First-principles data

With r2SCAN meta-GGA, we obtain for orthorhombic Ag$_3$Sc$_2$Ge$_3$ (space group Amm2) a volume of 18.3 Å³ per atom. Calculations on Sr9LaNi5O20 (space group I4) (double counting: following, kelvin: 600) with r2SCAN+DMFT at 600 K, paramagnetic yield a DMFT-calculated electronic gap of the paramagnet of 0.0 eV, a correlation-induced mass enhancement calculated with DMFT of 1.39, a DMFT Sommerfeld coefficient C$_{el}$/T per formula unit of 12.1 mJ/(mol K²), a largest long-lived local moment along one axis in paramagnetic DMFT of 0.15 Bohr magnetons and a largest instantaneous local magnetic moment along one axis from DMFT of 1.19 Bohr magnetons. With r2SCAN meta-GGA, we obtain for NaAg2Fe5S9 (space group P21) an incompressibility of 38 GPa. Calculations on hexagonal Sc$_2$SiSe$_5$ (space group P6$_3$/mmc) with r2SCAN+rVV10 yield a volume of 24.8 Å³ per atom.